Al3TiTa11C9 in Cm, dopants on nearby sites
functional: HSE06
remark: doubtful: it includes the strain energy of another functional's geometry
interaction energy of the pair (negative for attraction): 0.347 eV

PdPt2Co5 in R3m
functional: PBEsol
density of states within about 0.4 eV of the Fermi level: 1.032 states/eV per atom
spin polarisation near the Fermi level: -61.55 %
largest spin moment on one atom: 1.902 μB

(100) HfSc2Ge2 surface in P4/mbm, 14.2 Å thick film
functional: HSE06
calculated band gap: 0.00 eV

ZrHf2ScN4 in P2/m, neutral missing scandium atom, periodic cell with 32 atoms
functional: HSE06
density of states within about 0.4 eV of the Fermi level: 0.209 states/eV per atom

Ga2In4P3Sb3 in P1, neutral missing indium atom (site 1 of 4), 36-atom supercell, elemental reference states
functional: PET-OMat-S (machine-learned potential)
defect formation energy: 2.02 eV

Ag2Mg3Sr2 in C2/m, aluminum substitutional on magnesium (next to 4 Ag and 2 Mg), sublattice concentration 1/12
functional: PET-OMat-S (machine-learned potential)
substitution energy: -0.02 eV

wurtzite CdTe in P63mc, V substituting for Cd, 1 in 18
functional: PBEsol
substitution energy: 1.69 eV

MoTa3W5 in Imm2
functional: OFR2
remark: doubtful: it includes the strain energy of another functional's geometry
energy of mixing from W5Mo4 and W5Ta4 in the I4/mmm structure: -37.90 meV/atom

(100) Pt2LaB2C surface in I4/mmm, 5.8 Å thick film
functional: r2SCAN
surface energy: 1.85 J/m2

FeLa3C3 in Cmcm
functional: HSE06
calculated band gap: 0.00 eV

(11-20) Al2In2N3P surface in P3m1, 5.1 Å thick film
functional: HSE06
ionization energy: 5.51 eV

NiRhLaP2 in P4/nmm
functional: TM
remark: doubtful: it includes the strain energy of another functional's geometry
energy of formation: -1.13 eV/atom

Mo2V in Cmcm, neutral antisite molybdenum on the vanadium sublattice, in the molybdenum-rich limit, using a cell of 36 atoms
functional: BEEF-vdW
remark: doubtful: it includes the strain energy of another functional's geometry
defect formation energy: -0.02 eV

HgSn2Pb2S5 in Cm, chlorine substitutional on sulfur (site 5 of 5), sublattice concentration 1/15
functional: optPBE-vdW
calculated widest gap near the Fermi level: 0.468 eV
calculated gap between filled and empty levels: 0.000 eV

(100) Co2ZrAs2 surface in P4/nmm, 7.9 Å thick film
functional: MS0
remark: doubtful
work function: 4.32 eV

(001) SrGeSe3 surface in C2/m, 4.7 Å thick film
functional: LDA
calculated band gap: 1.92 eV

Al3CoSc2 in P63/mmc, neutral antisite cobalt on the scandium sublattice, periodic cell with 36 atoms
functional: r2SCAN+rVV10
remark: doubtful
net spin moment of the cell: 1.417 μB

(11-20) Sn3In3Au3Pd surface in P3m1, 4.4 Å thick film
functional: r2SCAN
calculated band gap: 0.00 eV

ordered Hf0.75Ti0.25SSe in Pm
functional: SevenNet-0+D3(BJ) (machine-learned potential)
remark: without LO-TO splitting
top optical phonon: 324 cm-1

AgCu4Al3 in P3m1, (11-20) surface, 4.1 Å film
functional: r2SCAN
density of states within about 0.2 eV of the Fermi level: 0.415 states/eV per atom

(101) Sn2Ni4Sr surface in I4/mcm, 13.7 Å thick film
functional: r2SCAN
work function: 3.63 eV

(110) ordered In0.5Ga0.5Sb surface in Pmc21, 3.9 Å thick film
functional: HSE06
calculated band gap: 1.82 eV
lab value: bulk In0.5Ga0.5Sb (alloy, F-43m): band gap = 0.34 eV

Ag2Cu7Al3 in Imm2, neutral Al vacancy (next to 2 Ag and 10 Cu), 36-atom cell, from the pure elements
functional: PBEsol
defect formation energy: 1.93 eV

Cu3Ni4Co in P2/m, neutral missing nickel atom (next to 8 Cu and 4 Ni), periodic cell with 32 atoms
functional: r2SCAN
density of states within about 0.4 eV of the Fermi level: 0.939 states/eV per atom
spin polarisation near the Fermi level: -60.76 %
net spin moment of the cell: 15.56 μB
largest spin moment on one atom: 2.050 μB

GaCo3Ge2 in P6/mmm, neutral missing germanium atom, periodic cell with 36 atoms
functional: r2SCAN
density of states within about 0.4 eV of the Fermi level: 0.620 states/eV per atom
spin polarisation near the Fermi level: -31.00 %
largest spin moment on one atom: 1.489 μB

Ti4SiBi2, (101) film, about 9 Å thick (on the ordered crystal's own axes), with Hf for the outermost Ti
functional: GAM
work function: 3.50 eV

(110) AlRuMo surface in I4mm, 8.3 Å thick film
functional: LDA
remark: doubtful: it includes the strain energy of another functional's geometry
surface energy: 2.75 J/m2

AlNi3Ca2Si4 in P-4m2, mercury substitutional on aluminum, sublattice concentration 1/4
functional: r2SCAN
lattice constant a: 3.974 Å
lattice constant c: 9.960 Å
mean distance from the doped site to its 8 nearest neighbours: 2.714 Å
change in volume per atom: 0.960 %

(110) LaSb surface in P4/mmm, 11.7 Å thick film
functional: LDA
remark: doubtful: it includes the strain energy of another functional's geometry
surface energy: 0.84 J/m2

(11-20) CaSrNCl surface in R3m, 7.5 Å thick film
functional: r2SCAN
surface energy: 0.87 J/m2

AlGa3N3P in Pm
functional: SevenNet-l3i5 (machine-learned potential)
volume: 13.3 Å³/atom

(010) AlIn2As2Sb surface in Cm, 8.6 Å thick film
functional: r2SCAN
surface energy: 0.55 J/m2